Calculated properties

Compound & Symmetry & Case & Functional & Remark & Result \\
\hline
tetragonal CaGa$_{2}$SiN$_{4}$ & I$\bar{4}$2m, tetragonal & (1 0 0) facet, thickness t = 9.8 Å & r2SCAN & - & IP 5.47 eV \\
tetragonal TiCo$_{2}$Al$_{2}$ & I4mm, tetragonal & (1 1 0) facet, thickness t = 11.9 Å & HSE06 & - & electron work function 4.54 eV \\
tetragonal Sn$_{2}$TiO$_{4}$ & P4$_{2}$/mbc, tetragonal & $\mathrm{Mn_{Ti}}$ center, 1 in every 4 substituted & PBEsol & - & total magnetization of the cell 3 μ_B; largest on-site spin moment 2.431 μ_B \\
La4Ge3 & I-43d & Si substituting for Ge, 1 in 12 & MS-PBEl & doubtful: it includes the strain energy of another functional's geometry & substitution energy E$_{sub}$ 0.49 eV \\
rhombohedral Y$_{2}$GeCl$_{2}$ & R$\bar{3}$m, rhombohedral & $\mathrm{V_{Cl}}^{×}$ center, 35-atom supercell, elemental reference states & PET-OMat-S+D3(BJ) (machine-learned potential) & - & formation energy E$_{f}$ 4.51 eV \\
Co2PtNi2 & C2/m & (001) surface, 8.1 Å film & PBEsol & - & theoretical band gap E$_{g}$ 0.00 eV \\
tetragonal CoAgCu$_{3}$ & I4mm, tetragonal & $\mathrm{Cd_{Cu}}$ center (next to 4 Ag, 4 Co and 4 Cu), 1 in every 15 substituted & PBEsol & - & DOS near E$_{F}$ (about ±0.4 eV) 0.663 states/eV per atom; degree of spin polarisation around E$_{F}$ -57.65 %; total magnetization of the cell 7.949 μ_B; largest on-site spin moment 1.638 μ_B \\
tetragonal Zr$_{2}$TiNbN$_{4}$ & P4mm, tetragonal & (1 1 0) facet, thickness t = 8.9 Å & r2SCAN+SOC & - & electron work function 2.43 eV \\
VWS3Se & Imm2 & neutral antisite Se on the W sublattice (Se(W)), 24 atoms per supercell & HSE06+D3(BJ) & - & total magnetization of the cell 4 μ_B; largest on-site spin moment 1.168 μ_B \\
orthorhombic Mo$_{3}$CoNi$_{2}$Si$_{3}$ & Imm2, orthorhombic & (0 1 0) facet, thickness t = 8.1 Å & HSE06 & - & theoretical band gap E$_{g}$ 0.00 eV \\
monoclinic Sr$_{2}$ScNbO$_{6}$ & C2/m, monoclinic & $\mathrm{V_{Sr}}^{×}$ center, 30-atom supercell, elemental reference states & r2SCAN & - & formation energy E$_{f}$ 9.69 eV \\
Ca2AlGa7 & C222 & - & r2SCAN & - & volume per atom 19.8 A^3/atom \\
tetragonal NiAl$_{2}$ & I4/mmm, tetragonal & $\mathrm{Si_{Al}}$ center (10-fold site), 1 in every 20 substituted & r2SCAN & - & cell length a 3.989 angstrom; lattice parameter c 11.13 angstrom; average nearest-neighbor distance at the 10-coordinate dopant site 2.647 angstrom; relative change in mean atomic volume -0.881 % \\
tetragonal Cs$_{3}$MnCl$_{5}$ & I4/mcm, tetragonal & $\mathrm{V_{Cl}}^{×}$ center (next to 6 Cs), 36-atom supercell, elemental reference states & r2SCAN & - & formation energy E$_{f}$ 4.59 eV \\
LiSb3O8 & P21/c & neutral O interstitial, 48-atom cell & HISS & - & theoretical largest eigenvalue gap in the neighborhood of the Fermi level 3.742 eV; theoretical energy gap between occupied and unoccupied states 3.742 eV \\
monoclinic Rb$_{5}$H$_{3}$Cl$_{2}$ & C2/m, monoclinic & - & PET-OMAD-S+D3(BJ) (machine-learned potential) & - & formation enthalpy -0.98 eV atom⁻¹ \\
orthorhombic TaPd$_{2}$ & Immm, orthorhombic & - & BEEF-vdW & - & DOS near E$_{F}$ (about ±0.4 eV) 0.617 states/eV per atom \\
trigonal Ti$_{3}$Pt$_{2}$NiSi$_{3}$ & P3m1, trigonal & - & PBEsol & - & elastic stiffness constant C$_{13}$ 111.4 GPa; elastic stiffness constant C$_{33}$ 308.3 GPa; elastic stiffness constant C$_{44}$ 74.23 GPa; Poisson's ratio (Voigt–Reuss–Hill average) 0.304; polycrystalline longitudinal sound velocity 5.950 km s⁻¹; polycrystalline transverse sound velocity 3.157 km s⁻¹ \\
cubic KReCl$_{6}$ & Fm$\bar{3}$m, cubic & - & LDA & - & total magnetic moment per atom 0.25 μB per atom \\
orthorhombic Al$_{3}$GaP$_{3}$Sb & Amm2, orthorhombic & - & r2SCAN+rVV10+SOC & - & formation enthalpy -0.51 eV atom⁻¹ \\
YVO4 & I41/amd & Nb substituting for Y, 1 in 6 & PBEsol & - & substitution energy E$_{sub}$ 4.89 eV \\
monoclinic Ba$_{4}$CrCuF$_{12}$ & C2/m, monoclinic & - & HSE06 & - & theoretical band gap E$_{g}$ 4.06 eV \\
trigonal NaGeBiTe$_{3}$ & P3m1, trigonal & (11$\bar{2}$0) facet, thickness t = 10.8 Å & r2SCAN+rVV10 & - & IP 4.86 eV \\
rhombohedral Ca$_{4}$NiO$_{6}$ & R$\bar{3}$c, rhombohedral & $\mathrm{Sc_{Ca}}$ center (8-fold site), 6.25% Sc doping & HLE17 & - & total magnetization of the cell 1 μ_B; largest on-site spin moment 0.486 μ_B \\